Calculated properties

formula & symmetry & case & theory & remark & result \\
\hline
monoclinic Ga$_{2}$O$_{3}$ & - & O vacancy adjacent to an interstitial H atom & DFT-r2SCAN & the atom fills the vacancy & metastable transition level above valence band (+2/+1) 0.59 eV \\
monoclinic HfO$_{2}$ & P2$_{1}$/c & S replacing O adjacent to an interstitial F atom & DFT-HSE06 & S_O–F_i(+5) can rearrange into a lower defect; the host may rearrange around S_O–F_i(+5); S_O–F_i(+5) may not be converged; S_O–F_i can rearrange into a lower defect & metastable transition level above valence band (+5/+4) 2.65 eV; metastable transition level below conduction band (+5/+4) 3.04 eV \\
α-Al$_{2}$O$_{3}$ & R-3c & O vacancy adjacent to an interstitial H atom & DFT-HSE06 & the atom fills the vacancy & metastable transition level above valence band (+2/+1) 0.32 eV; metastable transition level below conduction band (+2/+1) 7.79 eV; metastable transition level above valence band (+1/0) 7.00 eV; metastable transition level below conduction band (+1/0) 1.10 eV \\
zinc-blende AlAs & F-43m & C on As's site next to interstitial H & DFT-HSE06 & - & metastable transition level above valence band (0/-1) 2.03 eV; metastable transition level below conduction band (0/-1) 0.06 eV; metastable transition level above valence band (-1/-2) 1.28 eV; metastable transition level below conduction band (-1/-2) 0.81 eV \\
diamond cubic Si & - & substitutional As atom adjacent to an interstitial F atom & DFT-r2SCAN & - & metastable transition level above valence band (+2/+1) 0.41 eV \\
alpha-quartz SiO2 & P3221 & interstitial Cu & DFT-r2SCAN & the host may rearrange around Cu_i(-1) & metastable transition level above valence band (0/-1) 4.44 eV \\
C & Fd-3m & Be on C's site next to interstitial C & DFT-HSE06 & Be_C–C_i(+2) has rearranged away from the named sites & metastable transition level above valence band (+2/+1) 2.81 eV; metastable transition level below conduction band (+2/+1) 2.50 eV \\
zinc-blende GaP & F-43m & Te replacing P adjacent to an interstitial H atom & DFT-r2SCAN & Te_P–H_i(+2) is lower with its parts further apart & metastable transition level above valence band (+2/+1) 0.82 eV \\
MgO & Fm-3m & vacancy of O next to interstitial H & DFT-r2SCAN & - & metastable transition level above valence band (+3/+2) 1.37 eV \\
hexagonal GaN & - & Cd replacing Ga adjacent to P replacing N & DFT-r2SCAN & Cd_Ga–P_N can rearrange into a lower defect & metastable transition level above valence band (+1/0) 0.00 eV \\
InGaZnO$_{4}$ & P2/m & Sn replacing In adjacent to an In vacancy, alloy in an ordered configuration & DFT-HSE06 & the host may rearrange around Sn_In–v_In(+1) & metastable transition level above valence band (+1/0) 1.23 eV; metastable transition level below conduction band (+1/0) 1.75 eV \\
monoclinic ZrO2 & P21/c & Si on Zr's site next to interstitial O & DFT-HSE06 & - & metastable transition level above valence band (0/-1) 2.80 eV; metastable transition level below conduction band (0/-1) 2.41 eV; metastable transition level above valence band (-1/-2) 2.00 eV; metastable transition level below conduction band (-1/-2) 3.21 eV \\
ZrSiO4 & I41/amd & Al on Si's site next to N on O's site & DFT-r2SCAN & Al_Si–N_O(+6) has rearranged away from the named sites; Al_Si–N_O(+6) may not be converged & metastable transition level above valence band (+6/+5) 0.68 eV \\
hexagonal La$_{2}$O$_{3}$ & P-3m1 & N replacing O adjacent to Sr replacing La & DFT-r2SCAN & N_O–Sr_La(+6) may not be converged & metastable transition level above valence band (+6/+5) -0.02 eV \\
HfZrO$_{4}$ & Pc & F replacing O adjacent to an interstitial H atom, alloy in an ordered configuration & DFT-HSE06 & - & metastable transition level above valence band (+2/+1) 5.09 eV; metastable transition level below conduction band (+2/+1) 0.49 eV; metastable transition level above valence band (+1/0) 2.52 eV; metastable transition level below conduction band (+1/0) 3.06 eV; metastable transition level above valence band (0/-1) 5.22 eV; metastable transition level below conduction band (0/-1) 0.36 eV \\
wurtzite BeO & - & B replacing Be adjacent to Li replacing Be & DFT-HSE06 & B_Be–Li_Be(-6) can rearrange into a lower defect; some electrons of B_Be–Li_Be(-6) may be the host's own; B_Be–Li_Be(-6) may not be converged & metastable transition level above valence band (-5/-6) 9.22 eV; metastable transition level below conduction band (-5/-6) 0.36 eV \\
cubic Y$_{2}$O$_{3}$ & - & Ge replacing Y adjacent to an Y vacancy & DFT-HSE06 & the host may rearrange around Ge_Y–v_Y(+1); the host may rearrange around Ge_Y–v_Y(0) & metastable transition level above valence band (+1/0) 1.86 eV; metastable transition level below conduction band (+1/0) 3.80 eV \\
3C-SiC & F-43m & interstitial H & DFT-r2SCAN & - & metastable transition level above valence band (0/-1) 0.77 eV \\
rutile TiO$_{2}$ & - & oxygen–titanium divacancy & DFT-r2SCAN & sensitive to the host's soft mode; the host may rearrange around v_O–v_Ti(+1); the host may rearrange around v_O–v_Ti(0) & metastable transition level above valence band (+1/0) 0.82 eV \\
wurtzite ZnO & - & Si replacing Zn adjacent to an interstitial H atom & DFT-HSE06 & - & metastable transition level above valence band (+2/+1) 1.10 eV; metastable transition level below conduction band (+2/+1) 1.44 eV \\
HfSiO4 & I41/amd & vacancy of O next to a vacancy of Si & DFT-HSE06 & v_O–v_Si can rearrange into a lower defect & metastable transition level above valence band (0/-1) 2.49 eV; metastable transition level below conduction band (0/-1) 4.75 eV; metastable transition level above valence band (-1/-2) 2.48 eV; metastable transition level below conduction band (-1/-2) 4.76 eV \\
zinc-blende GaAs & F-43m & Si replacing As adjacent to an As vacancy & DFT-HSE06 & - & metastable transition level above valence band (-1/-2) 0.93 eV; metastable transition level below conduction band (-1/-2) 0.41 eV \\
cuprite Cu$_{2}$O & - & Mg replacing Cu adjacent to Mg replacing Cu & DFT-r2SCAN & - & metastable transition level above valence band (+2/+1) -0.40 eV \\
zinc-blende ZnSe & F-43m & Cl on Se's site next to Cl on Se's site & DFT-r2SCAN & - & metastable transition level above valence band (+2/+1) 1.92 eV \\
β-Si3N4 & P63/m & C on Si's site next to P on Si's site & DFT-r2SCAN & - & metastable transition level above valence band (-1/-2) 3.85 eV; metastable transition level above valence band (-2/-3) 3.92 eV \\
rutile GeO2 & P42/mnm & As on Ge's site next to F on O's site & DFT-HSE06 & - & metastable transition level above valence band (+2/+1) 2.89 eV; metastable transition level below conduction band (+2/+1) 0.85 eV; metastable transition level above valence band (+1/0) 2.52 eV; metastable transition level below conduction band (+1/0) 1.22 eV \\
w-AlN & - & native N interstitial adjacent to a native N interstitial & DFT-r2SCAN & the host may rearrange around N_i–N_i(-4); N_i–N_i(-4) may not be converged & metastable transition level above valence band (-3/-4) 4.01 eV \\
C-type Sc$_{2}$O$_{3}$ & - & Al replacing Sc adjacent to N replacing O & DFT-r2SCAN & - & metastable transition level above valence band (+2/+1) 1.46 eV; metastable transition level above valence band (+1/0) 1.02 eV \\